Simulation summary

Calculations on the reaction O-[C3H9Si]* + ZrCp(NMe2)3 → O-Zr(C5H5)(NMe2)2* + [C3H9Si]NMe2 (ZrCp(NMe2)3 = (cyclopentadienyl)tris(dimethylamido)zirconium) at a full inhibitor layer of (dimethylamino)trimethylsilane (bound by SiMe3(NMe2) + H* → SiC3H9* + C2H7N; 2.5 per nm²) on amorphous HfO<sub>2</sub> with 6.7 OH/nm² (1.19 nm² cell) with HSE06-D3(BJ)//r²SCAN+rVV10 (remark: not checked against measurements; a spectator ligand has slipped on or left its metal; one patch of a glass that a learned potential made) yield a ΔE, separated reactants → adsorbed products of 0.78 eV.
With rev-vdW-DF2//r²SCAN+rVV10, we obtain for the reaction MoCl5 → MoCl4* + Cl* at a full inhibitor layer of isopropanol (bound by iPrOH → C3H7O* + ½ H2; 5.0 per nm²) on clean TiN(100) (1.78 nm² cell) (remark: not checked against measurements; a product has no bond to the surface, and might desorb) a ΔE, separated reactants → adsorbed products of -1.68 eV.
With ωB97M-V//r²SCAN+rVV10, we obtain for the reaction Ru(tmm)(CO)3 → Ru(tmm)(CO)2* + CO (Ru(tmm)(CO)3 = tricarbonyl(trimethylenemethane)ruthenium) on (101) surface of α-cristobalite SiO<sub>2</sub> at a coverage of 4.9 OCH<sub>3</sub> nm⁻² (1.63 nm² cell) (remark: not checked against measurements) a ΔE, separated reactants → adsorbed products of 0.64 eV, an E(separated products) − E(separated reactants) of 0.81 eV and a desorption energy of the gaseous by-product of 0.17 eV.
With HSE06-D3(BJ)//r²SCAN+rVV10, we obtain for the reaction Ru(EtCp)2 → Ru(EtCp)* + EtCp* (Ru(EtCp)2 = bis(ethylcyclopentadienyl)ruthenium) on amorphous Al2O3 with 7.2 F per nm² (1.11 nm² cell) (remark: not checked against measurements; one patch of a glass that a learned potential made; the slab has a lower form) a ΔE, separated reactants → adsorbed products of 1.75 eV.
Calculations on the reaction Mo(CO)6 → Mo(CO)5* + CO* at a full inhibitor layer of N,N-dimethylaniline (bound by PhNMe2 → C8H10N* + ½ H2; 2.0 per nm²), less one molecule per cell, on bare Mo(110) (1.54 nm² cell) with optB88-vdW//r²SCAN+rVV10 (remark: not checked against measurements) yield a ΔE, separated reactants → adsorbed products of -4.96 eV.
Calculations on the reaction [C4H9S]* + MoCl5 → Cl* + [C4H9S]MoCl4 at a full inhibitor layer of butanethiol (bound by BuSH → C4H9S* + ½ H2; 5.6 per nm²), less one molecule per cell, on pristine Cu(110) (1.08 nm² cell) with optB88-vdW//r²SCAN+rVV10 (remark: not checked against measurements) yield an E(separated products) − E(separated reactants) of 0.09 eV.
Calculations on the reaction Ru(tmm)(CO)3 → Ru(tmm)(CO)2* + CO (Ru(tmm)(CO)3 = tricarbonyl(trimethylenemethane)ruthenium) at a full inhibitor layer of acetylacetone (enol) (bound by Hacac + OH* → C5H7O2* + H2O; 2.5 per nm²), less one molecule per cell, on disordered RuO2 layer on Ru(0001), with 3.8 OH per nm² (a model of ruthenium's native oxide) (1.57 nm² cell) with rev-vdW-DF2//r²SCAN+rVV10 (remark: not checked against measurements; its electronic state is in doubt; one patch of a glass that a learned potential made; other bonds change too) yield an E(separated products) − E(separated reactants) of 0.46 eV.
With HSE06-D3(BJ)//r²SCAN+rVV10, we obtain for the reaction Cl* + Hf(NEtMe)4 → NEtMe* + HfCl(NEtMe)3 (Hf(NEtMe)4 = tetrakis(ethylmethylamido)hafnium) on Si(100)-(2×1), with one Cl on each dimer atom (1.18 nm² cell) (remark: not checked against measurements; the gaseous product is hardly bound there) a ΔE, separated reactants → adsorbed products of 0.16 eV.
Calculations on the reaction Mo(PhEt)2 → C16H19Mo* + H* (by C-H scission; Mo(PhEt)2 = bis(ethylbenzene)molybdenum) on amorphous MoO<sub>3</sub> with 4.1 × 10¹⁴ OH/cm² (model of Mo native oxide) (1.46 nm² cell) with HSE06-D3(BJ)//r²SCAN+rVV10 (remark: not checked against measurements; one patch of a glass that a learned potential made) yield a ΔE, separated reactants → adsorbed products of -0.92 eV.
With rev-vdW-DF2//r²SCAN+rVV10, we obtain for the reaction C5H14NSi* → CH2* + C4H12NSi* at a full inhibitor layer of (dimethylamino)trimethylsilane (bound by SiMe3(NMe2) → SiC5H14N* + ½ H2; 1.9 per nm²) on bare Ru(0001) (1.57 nm² cell) (remark: r2SCAN+rVV10 missed its lab check on layers' densities and losses; the products may lie far above their lowest places) a reaction energy before product desorption of -0.20 eV.
Calculations on the reaction N-H* + RuCp2 → N-Ru(C5H5)* + CpH (RuCp2 = bis(cyclopentadienyl)ruthenium) on Cl- and NH-capped β-Si<sub>3</sub>N<sub>4</sub>(0001) (6.0 and 6.0 sites/nm², respectively) (1.50 nm² cell) with HSE06-D3(BJ)//r²SCAN+rVV10 (remark: not checked against measurements) yield an E(separated products) − E(separated reactants) of 3.09 eV.
Calculations on the reaction Ru(tmm)(CO)3 → C7H5O3Ru* + H* (by C-H scission, on the surface's metal atoms; Ru(tmm)(CO)3 = tricarbonyl(trimethylenemethane)ruthenium) on pristine tetragonal W<sub>2</sub>N(001) adopting the β-Mo<sub>2</sub>N structure (1.46 nm² cell) with RPBE//r²SCAN+rVV10 (remark: not checked against measurements; its electronic state is in doubt; the slab has a lower form) yield a reaction energy from the separated reactants to the adsorbed products, with the surface annealed of -1.59 eV.
Calculations on the reaction Mo(NMe2)4 → Mo(NMe2)3* + NMe2* (Mo(NMe2)4 = tetrakis(dimethylamido)molybdenum) at a full inhibitor layer of aniline (bound by aniline → C6H6N* + ½ H2; 2.7 per nm²), less one molecule per cell, on bare W(110) (1.48 nm² cell) with rev-vdW-DF2//r²SCAN+rVV10 (remark: not checked against measurements) yield a ΔE, separated reactants → adsorbed products of -0.27 eV.
Calculations on the reaction Ru(PhEt)(Et-chd) → Ru(PhEt)* + Et-chd (with further changes of bonds; Ru(PhEt)(Et-chd) = (1-ethyl-1,4-cyclohexadiene)(ethylbenzene)ruthenium) on 4H-SiC(0001) with each outermost Si atom capped by a single OH (0.98 nm² cell) with ωB97M-V//r²SCAN+rVV10 (remark: not checked against measurements; on the hexagonally stacked one of this polytype's two terraces; other bonds change too) yield an E(separated products) − E(separated reactants) of 1.69 eV.
With r²SCAN+rVV10, we obtain for the reaction SiCl4 → SiCl3* + Cl* (opening one of the surface's Si-Ge bonds) on Si0.5Ge0.5(100)-(2×1), with one Cl on each dimer atom (1.22 nm² cell) (remark: not checked against measurements; one random arrangement of the alloy) a ΔE, separated reactants → adsorbed products of 1.36 eV.
With r²SCAN+rVV10, we obtain for the reaction C2H5O* + H2 → EtOH + H* at a full inhibitor layer of ethanol (bound by EtOH → C2H5O* + H*; 5.1 per nm²) on bare C54-TiSi2(001) (1.57 nm² cell) (remark: this method missed its lab check on layers' densities and losses; other bonds change too; the reference surface relaxed to a lower form; the slab has a lower form; the surface rearranged as it relaxed) a ΔE, separated reactants → adsorbed products of 0.35 eV, an E(separated products) − E(separated reactants) of 1.56 eV and a desorption energy of the gaseous by-product of 1.21 eV.
With rev-vdW-DF2//r²SCAN+rVV10, we obtain for the reaction MoCl5 → MoCl4* + Cl* at a full inhibitor layer of butanethiol (bound by BuSH → C4H9S* + ½ H2; 7.0 per nm²), less one molecule per cell, on pristine Rh(111) (0.99 nm² cell) (remark: not checked against measurements; includes a rearrangement of the surface; its electronic state is in doubt; r2SCAN+rVV10's magnetism here may be an artefact; the inhibitors move aside, over an unknown barrier; the reference layer relaxed to a lower form) a ΔE, separated reactants → adsorbed products of -1.03 eV.